α-cristobalite SiO<sub>2</sub>(101) surface with a single-silanol density of 4.9 nm⁻², reaction O-AlMe2* + N2H4 → O-AlMe(NHNH2)* + CH4 (co-reactant's ligand exchange; following O-H* + AlMe3 → O-AlMe2* + CH4; the grafted Al is bonded to one O and one OH of the surface), slab model with a 1.63 nm² lateral cell | HSE06-D3(BJ)//r²SCAN+rVV10 (remark: r2SCAN+rVV10 missed its lab check on barriers) | activation energy from the adsorbed state 0.96 eV | transition state energy with respect to the isolated reactants -0.19 eV | E<sub>a</sub>,rev (from adsorbed products) 0.49 eV
otherwise H-passivated Si(001)-2×1 surface, reaction SiH3CH3(g) → SiH3* + CH3* (dissociative adsorption) at the two atoms of one dimer (bare Si and bare Si), slab model with a 2.36 nm² lateral cell | HSE06-D3(BJ)//r²SCAN+rVV10 with a ωB97M-V cluster correction (remark: r2SCAN+rVV10 missed its lab check on barriers) | activation energy from the adsorbed state 1.41 eV | transition state energy with respect to the isolated reactants 0.85 eV | energy barrier of the reverse step 3.27 eV | overall kinetic barrier (largest cumulative energy climb between any state and a later one) 1.41 eV